Calculated properties

formula; symmetry; system; method; remark; result
Ag₃Ba₂Bi₄Y; P4̄m2, tetragonal; neutral bismuth vacancy (site 1 of 3), 30-atom simulation cell, with respect to the elemental phases; r²SCAN+SOC; doubtful: it includes the strain energy of another functional's geometry; energy of formation 0.75 eV
CaCl₂O₂Pb₂; C2/m, monoclinic; ultrathin sheet, 2-layer; rVV10; -; cleavage energy Ecl 0.42 J/m2
In2Ga2PSb3; P3m1; (11-20) surface, 4.3 Å film; DFT-r2SCAN; -; ionization potential 5.42 eV
Cd7HgS6Te2; P3m1; neutral Cd vacancy (site 4 of 7), 48-atom cell, from the pure elements; PET-MAD-S 1.6 (machine-learned potential); -; energy of formation 2.04 eV
AgCu₂Pt; I4/mmm, tetragonal; (100) face, 8.0 Å thick film; r²SCAN+SOC; doubtful: it includes the strain energy of another functional's geometry; E_surf 1.55 J/m2
InSb₂Se; P1̄, triclinic; (010) face, 14.0 Å thick film; BLYP; -; ionization potential 4.43 eV
Al₇As₂P₆Si; P1, triclinic; small pair separation; DFT-PBEsol; doubtful: the reference from which the result counts may be unsound; pair interaction energy (negative = attractive) 0.080 eV
BeZnCuGaS4; I-4; -; DFT-r2SCAN; -; "Hill shear modulus 43.78 GPa; E_Hill 112.7 GPa; maximum phonon frequency at Γ (simulation cell) 516.6 cm-1; Poisson's ratio (Hill) 0.287; polycrystalline longitudinal elastic wave velocity vl 6.107 km s⁻¹; transverse elastic wave velocity in the polycrystal 3.340 km s⁻¹"